DFT results

formula & system & functional & remark & min. Al-N bond distance [angstrom] & d_max(Al–N) [angstrom] & Al(surface)-Cl(adsorbate) bond distance [angstrom] \\
\hline
clean AlN(10-10) & surface Al atom (bonded to 3 N, and to Cl of the adsorbate; level with the adsorbate-free surface's top heavy atom) beside intact adsorbed SiHCl3, coverage 1.08 per nm² & r2SCAN+rVV10 & partly dissociated, with a bond stretched by over 18%; at best metastable, as a reacted form is lower & 1.80 & 1.89 & 2.26 \\